{"compound": "AlB2As3", "space_group": "P-3m1", "system": "at 4.5 GPa", "method": "PBEsol+SOC", "N(E) within ~0.4 eV of EF [states/eV per atom]": 0.335}
{"compound": "La2MgIn9", "space_group": "P-3m1, #164", "system": "+3% biaxial strain in the (0001) plane, other dimensions held", "method": "PBE", "N(E) within ~0.4 eV of EF [states/eV per atom]": 0.574, "strain-induced change in total energy [meV/atom]": 16.02, "avg. in-plane stress (+ = tension) [GPa]": 2.857}